First-principles data

Q: What does HSE06 give for V<sub>3</sub>S<sub>2</sub> (#139) (remark: doubtful: it includes the strain energy of another functional's geometry)?
A: The enthalpy of formation is -0.83 eV per atom.

Q: What does PET-OMat-S (machine-learned potential) give for Mg<sub>3</sub>BeSeS<sub>3</sub> (#8)?
A: The enthalpy of formation is -1.21 eV per atom.

Q: What does PET-OMAD-S (machine-learned potential) give for CuV<sub>3</sub> (#65)?
A: The enthalpy of formation is 0.02 eV per atom.

Task: estimate the r2SCAN result for AlAg<sub>2</sub>BSe<sub>4</sub> (#82).
Answer: enthalpy of formation -0.43 eV per atom

Q: What does LDA give for Sc<sub>2</sub>MgO (#160) (remark: doubtful: it includes the strain energy of another functional's geometry)?
A: The enthalpy of formation is -1.69 eV per atom.

Task: estimate the optB88-vdW result for Au<sub>9</sub>Ti<sub>2</sub>Hf (#164) (remark: doubtful: it includes the strain energy of another functional's geometry).
Answer: enthalpy of formation -0.14 eV per atom

Task: estimate the HSE06 result for WHf<sub>2</sub>VC<sub>4</sub> (#47) (remark: doubtful: it includes the strain energy of another functional's geometry).
Answer: enthalpy of formation -0.49 eV per atom

Task: estimate the HSE06+D3(BJ) result for Bi<sub>4</sub>Se<sub>3</sub>STe<sub>2</sub> (#6).
Answer: enthalpy of formation -0.34 eV per atom